DFT results

At the rev-vdW-DF2 level, Al(CH3CH(CH2)CH3)Cl2 adsorbed on Al/Cu-terminated η2-CuAl(001) (axes b < c < a) shows a ΔZPE_ads of 0 eV, a Bader charge on the adsorbate (net) of -0.42 e, a change in work function due to adsorption of one adsorbate per 1.23 nm² of 0.08 eV and a harmonic ν_max of the adsorbate of 3000 cm^-1.